Calculated properties

[HSE06 on r²SCAN geometries] melt-quenched amorphous InGaZnO4 (quench rate 270 K/ps), Ga atom (bonded to 4 O; 3.13 Å from the defect) at interstitial H (charge -1; as H on metal; nearest metals In at 1.9 Å, In at 1.9 Å, Zn at 2.9 Å, Ga at 3.1 Å and Zn at 3.7 Å) (remark: such values missed their lab check; a learned potential made the glass; usually not the lowest form at this charge): quadrupole coupling C_Q of ⁷¹Ga = -22.5 MHz
[HSE06 on r²SCAN geometries] amorphous In-Ga-Zn-O (In:Ga:Zn = 4:2:3), Ga atom (bonded to 5 O; to 4 O without the defect; 2.49 Å from the defect) at interstitial H (charge -1; as a hydroxyl; nearest metals Ga at 2.2 Å, Zn at 2.2 Å, Ga at 2.5 Å, Zn at 2.6 Å and In at 3.1 Å) (remark: such values missed their lab check; a learned potential made the glass; metals trap two of the electrons, and in HSE06 such forms are almost never as stable as charge +1; includes a lasting rearrangement of the glass): quadrupole coupling C_Q of ⁷¹Ga = -8.0 MHz
[HSE06 on r²SCAN geometries] amorphous In-Ga-Zn-O (In:Ga:Zn = 1:3:2), Ga atom (bonded to 5 O at 1.87 to 2.00 Å) (the higher in coupling of 2 such), defect-free, melt-quenched sample 7 (remark: such values missed their lab check; a learned potential made the glass): quadrupole coupling C_Q of ⁷¹Ga = -7.5 MHz
[HSE06 on r²SCAN geometries] a-InGaO (In:Ga = 3:1), Ga atom (bonded to 6 O; to 5 O without the defect; 2.63 Å from the defect) at interstitial H (charge -1; as a hydroxyl; nearest metals In at 2.6 Å, Ga at 2.6 Å, In at 2.8 Å, In at 2.8 Å and In at 3.1 Å) (remark: such values missed their lab check; a learned potential made the glass; it may ionize in a larger cell; metals trap two of the electrons, and in HSE06 such forms are almost never as stable as charge +1; includes a lasting rearrangement of the glass): quadrupole coupling C_Q of ⁷¹Ga = 13.1 MHz
[LAK on r²SCAN geometries] am-Ga2O3, Ga atom (bonded to 5 O at 1.86 to 1.99 Å), defect-free, melt-quenched sample 3 (remark: such values missed their lab check; a learned potential made the glass; the sign means little, as η is near 1): quadrupole coupling C_Q of ⁷¹Ga = -10.3 MHz
[LAK on r²SCAN geometries] amorphous In-Ga-Zn-O (In:Ga:Zn = 2:3:1), Ga atom (neighbours O at 1.79, 1.82, 1.88 and 1.96 Å; nearest metal In at 2.93 Å; 3.06 Å from the defect) at an O vacancy (charge +2; the missing O was bonded to 1 In, 1 Ga and 1 Zn; nearest metals In at 2.8 Å, Zn at 2.9 Å, Ga at 3.1 Å, In at 3.3 Å and Ga at 3.5 Å) (remark: such values missed their lab check; a learned potential made the glass; includes a lasting rearrangement of the glass): quadrupole coupling C_Q of ⁷¹Ga = 28.7 MHz, field-gradient asymmetry η = 0.87
[HSE06 on r²SCAN geometries] a-InGaO (In:Ga = 1:1), Ga atom (bonded to 4 O; 3.75 Å from the defect) at interstitial H (charge -1; as a hydroxyl; nearest metals In at 2.4 Å, Ga at 2.5 Å, In at 2.5 Å, In at 2.7 Å and Ga at 3.0 Å) (remark: such values missed their lab check; a learned potential made the glass; metals trap two of the electrons, and in HSE06 such forms are almost never as stable as charge +1; includes a lasting rearrangement of the glass): quadrupole coupling C_Q of ⁷¹Ga = -23.2 MHz
[DFT-r2SCAN] amorphous In-Ga-Zn oxide (In:Ga:Zn = 2:1:1), Ga atom (bonded to 4 O; 3.04 Å from the defect) at an O vacancy (charge +2; the missing O was bonded to 1 In, 2 Ga and 1 Zn; nearest metals Ga at 2.1 Å, Ga at 2.2 Å, In at 2.7 Å, Ga at 3.0 Å and Zn at 3.1 Å) (remark: such values missed their lab check; a learned potential made the glass; includes a lasting rearrangement of the glass): quadrupole coupling C_Q of ⁷¹Ga = 22.3 MHz, field-gradient asymmetry η = 0.21
[LAK on r²SCAN geometries] a-GaZnO (Ga:Zn = 5:1), Ga atom (bonded to 4 O; 3.96 Å from the defect) at an O vacancy (charge 0; the missing O was bonded to 2 Ga and 2 Zn; nearest metals Zn at 1.6 Å, Ga at 1.6 Å, Zn at 2.2 Å, Ga at 2.3 Å and Ga at 3.2 Å) (remark: such values missed their lab check; a learned potential made the glass): quadrupole coupling C_Q of ⁷¹Ga = 10.0 MHz
[LAK on r²SCAN geometries] amorphous In-Ga-Zn oxide (In:Ga:Zn = 1:1:4), Ga atom (bonded to 4 O; 3.29 Å from the defect) at an O vacancy holding one H (charge +1; as H on metal; the missing O was bonded to 1 Ga and 2 Zn; nearest metals Ga at 1.7 Å, Zn at 1.9 Å, Zn at 2.9 Å, Ga at 3.4 Å and Zn at 3.4 Å) (remark: such values missed their lab check; a learned potential made the glass): quadrupole coupling C_Q of ⁷¹Ga = -9.2 MHz
[HSE06 on r²SCAN geometries] a-InGaO (In:Ga = 1:5), Ga atom (bonded to 4 O; 2.43 Å from the defect) at interstitial H (charge +1; as a hydroxyl; nearest metals Ga at 2.4 Å, Ga at 2.6 Å, In at 2.7 Å, Ga at 2.9 Å and Ga at 3.6 Å) (remark: such values missed their lab check; a learned potential made the glass): quadrupole coupling C_Q of ⁷¹Ga = -22.5 MHz
[HSE06 on r²SCAN geometries] a-GaZnO (Ga:Zn = 1:1), Ga atom (bonded to 4 O at 1.84 to 1.90 Å), defect-free, melt-quenched sample 1 (remark: such values missed their lab check; a learned potential made the glass): quadrupole coupling C_Q of ⁷¹Ga = 7.5 MHz
[LAK on r²SCAN geometries] amorphous In-Ga-Zn-O (In:Ga:Zn = 1:3:6), Ga atom (bonded to 4 O; 3.84 Å from the defect) at an O vacancy (charge 0; the missing O was bonded to 1 Ga and 3 Zn; nearest metals Zn at 1.5 Å, Ga at 1.5 Å, Zn at 2.0 Å, Zn at 2.3 Å and Zn at 3.4 Å) (remark: such values missed their lab check; a learned potential made the glass): quadrupole coupling C_Q of ⁷¹Ga = 9.9 MHz
[HSE06 on r²SCAN geometries] amorphous In-Ga-Zn-O (In:Ga:Zn = 1:1:2), Ga atom (bonded to 4 O; 3.50 Å from the defect) at interstitial H (charge -1; as H on metal; nearest metals Zn at 1.6 Å, Zn at 1.9 Å, Zn at 2.6 Å, Ga at 2.8 Å and Zn at 3.2 Å) (remark: such values missed their lab check; a learned potential made the glass; usually not the lowest form at this charge): quadrupole coupling C_Q of ⁷¹Ga = -34.3 MHz
[r²SCAN with semicore states] amorphous In-Ga-Zn-O (In:Ga:Zn = 1:2:1), Ga atom (bonded to 4 O at 1.80 to 1.88 Å), defect-free, melt-quenched sample 4 (remark: such values missed their lab check; a learned potential made the glass): quadrupole coupling C_Q of ⁷¹Ga = -24.4 MHz